When MnTe6O13 (R-3, no. 148) is calculated with r2SCAN+U, the E(lowest collinear) − E(spin spiral) is 0.0 meV per magnetic atom, the fraction of the spin-twist energy cost canceled by competing exchange interactions is 0.00 %, the deviation from collinearity of the nearest mutually rotated spins in the spin spiral is 0.00 degrees and the turn angle per unit length of the magnetic spiral is 0 ° per nm.
When IrCa3O6 (R-3, no. 148) is calculated with r2SCAN meta-GGA, the E(lowest collinear) − E(spin spiral) is 0.0 meV per magnetic atom, the fraction of the spin-twist energy cost canceled by competing exchange interactions is 65 %, the deviation from collinearity of the nearest mutually rotated spins in the spin spiral is 0.00 degrees and the turn angle per unit length of the magnetic spiral is 0 ° per nm.
When VCa4O5 (R-3m, no. 166) is calculated with r2SCAN meta-GGA, the E(lowest collinear) − E(spin spiral) is 6.0 meV per magnetic atom, the turn angle per unit length of the magnetic spiral is 361 ° per nm, the real-space periodicity of the spiral magnetic order is 10 angstrom and the deviation from collinearity of the nearest mutually rotated spins in the spin spiral is 60 degrees.
We ran r2SCAN meta-GGA on Tl5Y3S12 (C2/m) and found that its E(lowest collinear) − E(spin spiral) is 0.0 meV per magnetic atom, its turn angle per unit length of the magnetic spiral is 0 ° per nm and its deviation from collinearity of the nearest mutually rotated spins in the spin spiral is 0.00 degrees.
When Cu2NiCl6 (C2/m) is calculated with r2SCAN+U, the E(lowest collinear) − E(spin spiral) is 1.6 meV per magnetic atom, the turn angle per unit length of the magnetic spiral is 168 ° per nm, the real-space periodicity of the spiral magnetic order is 21 angstrom and the deviation from collinearity of the nearest mutually rotated spins in the spin spiral is 56 degrees.
We ran r2SCAN+U on Mg4V3O7 (R-3) and found that its E(lowest collinear) − E(spin spiral) is 6.0 meV per magnetic atom, its turn angle per unit length of the magnetic spiral is 317 ° per nm, its real-space periodicity of the spiral magnetic order is 11 angstrom and its deviation from collinearity of the nearest mutually rotated spins in the spin spiral is 79 degrees.
When Al3Ru4Fe (P4/mmm, no. 123) is calculated with r2SCAN meta-GGA, the E(lowest collinear) − E(spin spiral) is 15.6 meV per magnetic atom, the turn angle per unit length of the magnetic spiral is 342 ° per nm, the real-space periodicity of the spiral magnetic order is 11 angstrom and the deviation from collinearity of the nearest mutually rotated spins in the spin spiral is 72 degrees.
We ran r2SCAN+U on poitevinite (CuSO4·H2O) and found that its E(lowest collinear) − E(spin spiral) is 0.0 meV per magnetic atom, its deviation from collinearity of the nearest mutually rotated spins in the spin spiral is 0.00 degrees and its turn angle per unit length of the magnetic spiral is 0 ° per nm.
We ran r2SCAN+U on V3O4 (I4_1md, no. 109) and found that its E(lowest collinear) − E(spin spiral) is 0.0 meV per magnetic atom, its turn angle per unit length of the magnetic spiral is 0 ° per nm, its deviation from collinearity of the nearest mutually rotated spins in the spin spiral is 0.00 degrees and its fraction of the spin-twist energy cost canceled by competing exchange interactions is 0.00 %.
We ran r2SCAN+rVV10 on AgAuF5 (C2) and found that its E(lowest collinear) − E(spin spiral) is 0.0 meV per magnetic atom, its turn angle per unit length of the magnetic spiral is 0 ° per nm and its deviation from collinearity of the nearest mutually rotated spins in the spin spiral is 0.00 degrees.
We ran r2SCAN meta-GGA on Ni4Co3FeSi4 (P6_3/mmc, no. 194) and found that its E(lowest collinear) − E(spin spiral) is 0.0 meV per magnetic atom, its turn angle per unit length of the magnetic spiral is 0 ° per nm and its deviation from collinearity of the nearest mutually rotated spins in the spin spiral is 0.00 degrees.
We ran r2SCAN meta-GGA on Cr3KCs2H12 (R-3m, no. 166) and found that its E(lowest collinear) − E(spin spiral) is 7.8 meV per magnetic atom, its turn angle per unit length of the magnetic spiral is 364 ° per nm, its real-space periodicity of the spiral magnetic order is 10 angstrom and its deviation from collinearity of the nearest mutually rotated spins in the spin spiral is 60 degrees.
We ran r2SCAN meta-GGA on Ru2BaO6 (P-31m, no. 162) and found that its E(lowest collinear) − E(spin spiral) is 0.0 meV per magnetic atom, its deviation from collinearity of the nearest mutually rotated spins in the spin spiral is 0.00 degrees and its turn angle per unit length of the magnetic spiral is 0 ° per nm.
We ran r2SCAN+U on Zn2CoMnO4 (Pm) and found that its E(lowest collinear) − E(spin spiral) is 7.3 meV per magnetic atom, its turn angle per unit length of the magnetic spiral is 334 ° per nm, its real-space periodicity of the spiral magnetic order is 11 angstrom and its deviation from collinearity of the nearest mutually rotated spins in the spin spiral is 70 degrees.
When Mn6Mo5Si8 (Pnma, no. 62) is calculated with r2SCAN meta-GGA, the E(lowest collinear) − E(spin spiral) is 0.0 meV per magnetic atom, the deviation from collinearity of the nearest mutually rotated spins in the spin spiral is 0.00 degrees and the turn angle per unit length of the magnetic spiral is 0 ° per nm.